Simulation summary

| Formula | Case | Theory | Remark | Result |
|---|---|---|---|---|
| amorphous SiO2 with 2.1 OSiMe3 and 2.1 OH per nm² | surface C atom (bonded to 3 H, and to C of the adsorbate; 0.4 Å above the adsorbate-free surface's top heavy atom) beside reacted HCOOH (turned into C2H5O2 (with CH3 from the slab, on Si)), 0.69 nm⁻² coverage | PBEsol ΔSCF on r2SCAN+rVV10 geometries | its lab check passed, but had no case like this; one small patch, and a learned potential made the glass; the surface is metastable, as it has a lower form; other products may be lower | C 1s core-electron binding energy (CEBE) from the adsorbate-free substrate's vacuum level on a scale anchored to one measured line 289.65 eV |
| gaseous tetrakis(diethylamido)titanium (Ti(NEt2)4) | C atom (bonded to 2 H, N and C; one of 8 alike), isolated-molecule calculation | HSE06 ΔSCF on r2SCAN+rVV10 geometries | - | C 1s ionization potential (IP, relative to vacuum, aligned to one experimental line) 290.69 eV; C 1s XPS peak shift in binding energy, referenced to C with 4 bonded H neighbours in CH4 vapour -0.15 eV |
| bare Ir(111) slab | C atom (in C4MoO4; bonded to O and Mo, and to Ir of the surface) of reacted Mo(CO)6 (split into C4MoO4 (on Ir) and 2 × CO (on Ir)), 0.98 nm⁻² coverage | r2SCAN ΔSCF on r2SCAN+rVV10 geometries | its lab check passed, but had no case like this; other products may be lower | EB(C 1s) (EF = 0, calibrated to one experimental line) 285.38 eV |
| bare Mo(110) | C atom (bonded to 2 H, N and C; one of 2 alike) of intact adsorbed SiMe3(NEt2), coverage 0.89 per nm² | PBEsol ΔSCF on r2SCAN+rVV10 geometries | its lab check passed, but had no case like this | EB(C 1s) (EF = 0, calibrated to one experimental line) 285.94 eV |
| pristine TiN (100) facet | C atom (bonded to 2 H and 2 C; one of 2 alike) of intact adsorbed (benzene)(1,3-cyclohexadiene)ruthenium, 0.86 nm⁻² coverage | PBEsol ΔSCF on r2SCAN+rVV10 geometries | its lab check passed, but had no case like this; partly dissociated, with a bond stretched by over 18%; the hole is probably overscreened in this small cell; a charge-transfer final state, so the main line may lie higher | EB(C 1s) (EF = 0, calibrated to one experimental line) 285.67 eV |
| amorphous Al2O3 with 7.2 OH groups/nm² | C atom (bonded to 3 H and B; C-B 1.62 Å; one of 2 alike) of intact adsorbed BMe3, 0.90 nm⁻² coverage | PBEsol ΔSCF on r2SCAN+rVV10 geometries | its lab check passed, but had no case like this; one small patch, and a learned potential made the glass; the surface is metastable, as it has a lower form | C 1s core-electron binding energy (CEBE) from the adsorbate-free substrate's vacuum level on a scale anchored to one measured line 288.29 eV |
| clean (010)-oriented NiSi surface (Pnma convention, b shorter than a and c) | C atom (bonded to O and Co, and to Ni of the surface) of intact adsorbed CoCp(CO)2, 0.89 nm⁻² coverage | RPBE ΔSCF on r2SCAN+rVV10 geometries | its lab check passed, but had no case like this; the thin slab distorts; the surface is metastable, as it has a lower form; partly dissociated, with a bond stretched by over 18%; a bond of the surface opens | EB(C 1s) (EF = 0, calibrated to one experimental line) 285.72 eV |
| hydroxylated (-111) face of monoclinic-phase HfO2 bearing 2.3 terminal and 2.3 bridging OH groups per square nanometer | C atom (bonded to H, 2 C and Hf; one of 5 alike) of intact adsorbed HfCp(NMe2)3, 0.76 nm⁻² coverage | r2SCAN ΔSCF on r2SCAN+rVV10 geometries | its lab check passed, but had no case like this | C 1s core-electron binding energy (CEBE) from the adsorbate-free substrate's vacuum level on a scale anchored to one measured line 289.97 eV |